Simulation summary

We ran r2SCAN on rhombohedral ordered ZnSe0.25S0.75 (No. 160) and found that its volume is 20.3 Å³/atom. We ran r2SCAN on orthorhombic Ti3MnB4 (No. 47) and found that its volume is 9.7 Å³/atom.